First-principles data

- In7N6As in No. 1, neutral vacant In site (site 1 of 7), 28 atoms per supercell, pure elements as reference: PET-OMat-S (machine-learned potential) energy of formation 1.21 eV
- SrIn4Ga3 in No. 123, neutral In on the Ga site (8-fold site), 32 atoms per supercell, pure elements as reference: HSE06 hybrid DFT (remark: doubtful: it includes the strain energy of another functional's geometry) energy of formation 0.26 eV
- CdTiTeO6 in No. 149, neutral Cu interstitial, 27 atoms per supercell, pure elements as reference: DFT (PBEsol) energy of formation 1.35 eV
- Y2Rh3Cu in R-3m, neutral Rh vacancy, 24-atom cell, from the pure elements: rev-vdW-DF2 (remark: doubtful: it includes the strain energy of another functional's geometry) energy of formation 2.19 eV
- TaMo2N3 in P-31m, neutral Mo vacancy (site 1 of 3), 36-atom cell, from the pure elements: TM (remark: doubtful: it includes the strain energy of another functional's geometry) energy of formation 1.00 eV
- Ba6Pt2PdAu in R3, neutral Pd interstitial, 30-atom cell, from the pure elements: rev-vdW-DF2 (remark: doubtful: it includes the strain energy of another functional's geometry) energy of formation -0.48 eV
- Au2Ga2Sb in No. 194, neutral Au on the Sb site, 30 atoms per supercell, pure elements as reference: DFT-LDA (remark: doubtful: it includes the strain energy of another functional's geometry) energy of formation 0.45 eV
- Cd4Zn3S6Se in No. 160, neutral vacant S site (site 5 of 6), 42 atoms per supercell, pure elements as reference: optPBE-vdW (remark: doubtful: it includes the strain energy of another functional's geometry) energy of formation 3.58 eV
- Pt4Sn in No. 15, neutral Pt on the Sn site, platinum-rich, 30 atoms/cell: HSE06 hybrid DFT (remark: doubtful: it includes the strain energy of another functional's geometry) energy of formation 0.56 eV
- Y6PAs5 in C2/m, neutral As vacancy (site 3 of 3), 36-atom cell, from the pure elements: r2SCAN+D3(BJ)-ATM energy of formation 3.81 eV
- Pd5Ag in No. 123, neutral vacant Pd site (site 2 of 3), palladium-rich, 54 atoms/cell: MACE-MPA-0 (machine-learned potential) energy of formation 1.18 eV
- LiMgCl2Br in No. 11, neutral vacant Mg site, 30 atoms per supercell, pure elements as reference: r2SCAN meta-GGA energy of formation 7.50 eV
- Ba2SiS4 in Ama2, neutral Ba vacancy (11-fold site), 28-atom cell, from the pure elements: r2SCAN meta-GGA energy of formation 7.73 eV
- In3Al5P6Sb2 in Cm, neutral Sb vacancy (next to 4 Al), 48-atom cell, from the pure elements: DFT (PBEsol) (remark: doubtful: it relaxed to a cell whose proportions differ from the given one's by over 8%) energy of formation 1.37 eV
- SrSnP2O8 in No. 147, neutral H interstitial, 36 atoms per supercell, pure elements as reference: r2SCAN+D3(BJ)-ATM energy of formation 1.55 eV
- Ti10ZnSb5 in No. 5, neutral vacant Ti site (15-fold site), 32 atoms per supercell, pure elements as reference: r2SCAN meta-GGA energy of formation 1.68 eV
- KAlS2 in No. 15, neutral vacant K site, 32 atoms per supercell, pure elements as reference: vdW-DF2 (remark: doubtful: it includes the strain energy of another functional's geometry) energy of formation 3.89 eV
- SnGe3Si10 in R3m, neutral Si vacancy (site 4 of 10), 42-atom cell, from the pure elements: SevenNet-0 (machine-learned potential) energy of formation 0.32 eV
- Ta4NbMo3 in No. 47, neutral O interstitial, 32 atoms per supercell, pure elements as reference: r2SCAN meta-GGA energy of formation -2.84 eV
- MgZrCu4 in F-43m, neutral Mg-on-Zr antisite, 24-atom cell, from the pure elements: DFT (PBEsol) energy of formation 0.07 eV
- V2SnO6 in No. 162, neutral Li interstitial, 27 atoms per supercell, pure elements as reference: r2SCAN+rVV10 (remark: doubtful: it includes the strain energy of another functional's geometry) energy of formation -1.66 eV
- rutile-type IrO2, neutral vacant O site, iridium-rich, 24 atoms/cell: LAK (remark: doubtful: it includes the strain energy of another functional's geometry) energy of formation 1.91 eV
- Sn2GeSi in P-3m1, neutral Ge-on-Sn antisite (next to 1 Ge and 3 Sn), 32-atom cell, from the pure elements: DFT-LDA (remark: doubtful: it includes the strain energy of another functional's geometry) energy of formation -0.10 eV
- Cu6SnO8 in No. 225, neutral Sn on the Cu site, 30 atoms per supercell, pure elements as reference: r2SCAN meta-GGA energy of formation -0.48 eV
- Pb2SnBr6 in No. 166, neutral vacant Sn site, 36 atoms per supercell, pure elements as reference: rVV10 energy of formation 2.48 eV
- AgS2 in No. 13, neutral O interstitial, sulfur-rich, 24 atoms/cell: r2SCAN meta-GGA energy of formation -0.80 eV
- In2NP in No. 156, neutral vacant N site (site 3 of 3), 36 atoms per supercell, pure elements as reference: DFT (PBEsol) energy of formation 0.45 eV
- AuCuSn2 in No. 164, neutral vacant Sn site (next to 6 Au), 36 atoms per supercell, pure elements as reference: HSE06 hybrid DFT (remark: doubtful: it includes the strain energy of another functional's geometry) energy of formation 1.01 eV
- HfZr5N3 in Cmmm, neutral Zr vacancy (site 4 of 4), 36-atom cell, from the pure elements: HSE06 hybrid DFT (remark: doubtful: it includes the strain energy of another functional's geometry) energy of formation 4.34 eV
- Sc5Rh4Sn in No. 123, neutral Sn on the Rh site (site 2 of 2), 40 atoms per supercell, pure elements as reference: PET-MAD-S 1.6 (machine-learned potential) energy of formation 1.42 eV
- Sr2MgPd4Sb3 in No. 115, neutral vacant Sb site (4-fold site), 30 atoms per supercell, pure elements as reference: r2SCAN meta-GGA (remark: doubtful: the cell's symmetry or starting geometry may have kept it from a lower structure) energy of formation 3.66 eV
- Nb2MoN3 in No. 187, neutral Mo on the Nb site (site 2 of 3), 48 atoms per supercell, pure elements as reference: DFT (PBEsol) energy of formation 1.88 eV